{"compound": "monoclinic hafnium oxide", "system": "Lu–S defect pair (Lu_Hf–S_O), charge 0, spin 1/2, on the O site with 3 Hf at a mean 2.08 Å, about C1 symmetry, nucleus: Hf with 6 O at 2.05 to 2.23 Å and 1 S at 2.44 Å, 2.44 Å from the atom with the most spin", "method": "PBEsol on HSE06 geometries", "remark": "this charge is never the stable one", "site spin magnetisation (Voronoi-cell integration) [electrons]": 0.014}
{"compound": "4H-silicon carbide", "system": "Al–Mg defect pair (Al_Si–Mg_Si), 4H polytype, charge 0, spin 3/2, on the hexagonal site of Si and the quasi-cubic site of Si, about Cs symmetry, nucleus: Si with 4 C at 1.86 to 1.89 Å, 3.69 Å from the atom with the most spin, mean of 2 alike", "method": "DD-PBE0 on HSE06 geometries", "site spin magnetisation (Voronoi-cell integration) [electrons]": 0.004}